First-principles data

crystal & space group & case & functional & remark & result \\
\hline
SrYPt2Ga2 & C2/m & neutral Pt vacancy, 24-atom cell & PBEsol & - & density of states within about 0.4 eV of the Fermi energy 0.641 states/eV per atom \\
(100)-oriented Au$_5$InSb$_2$ surface & P2$_1$/m & 9.7 Å film & WC & - & electron work function 4.45 eV \\
(10$\bar{1}$0)-oriented InPdU surface & P$\bar{6}$2m & 6.2 Å film & LDA & - & electron work function 3.47 eV \\
Bi$_2$Ca$_2$Se$_5$ & P$\bar{3}$m1 & Mg dopant on a Bi site, 1 in 8 & r²SCAN+D3(BJ) & doubtful: the moment doesn't fit the electron count, so bands are partly filled on this k-mesh & theoretical widest DOS gap near the Fermi level E$_F$ 1.285 eV; theoretical energy of the lowest unoccupied state relative to the highest occupied state 0.000 eV \\